DFT results

DFT (PBEsol) predicts that rhombohedral TlHF2 (R-3m) (-0.5% uniaxial deformation along [0001]) has a calculated minimum direct energy gap of 4.443 eV. HSE06 hybrid DFT predicts that Na3TeO3F3 (R3) has a calculated minimum direct energy gap of 4.587 eV. HSE06 hybrid DFT gives monoclinic Sc4S3O3 (C2) a calculated minimum direct energy gap of 3.737 eV and a hole effective mass (harmonic mean over directions) of 0.657 m_e. SCAN+rVV10 gives rhombohedral GeBiTe3 (R-3) a calculated minimum direct energy gap of 0.355 eV. GW (G₀W₀@r2SCAN) predicts that rhombohedral Pb3SnSe2Te2 (R3m) has a calculated minimum direct energy gap of 0.568 eV. HSE06 hybrid DFT gives monoclinic Cd2SiO4 (C2/m) a calculated minimum direct energy gap of 2.501 eV. mTASK gives wurtzite ZnS (P63mc) (-2.4% uniaxial strain along [11-20]) a calculated minimum direct energy gap of 4.131 eV. In experiments on unstrained ZnS (2H, P63mc), the band gap is 3.91 eV (2 K, gap at Gamma). vdW-DF gives NaGeSb (R3m) (remark: doubtful: the gap is so narrow that the bands may be crossed or inverted) a calculated minimum direct energy gap of 0.356 eV.